{"compound": "NaW₆CCl₁₈", "space_group": "P1", "method": "r2SCAN+U+rVV10", "average QTAIM atomic volume of Na [Å^3]": 9.3, "average QTAIM atomic volume of W [Å^3]": 12.9, "average QTAIM atomic volume of C [Å^3]": 11.0, "average QTAIM atomic volume of Cl [Å^3]": 27.6}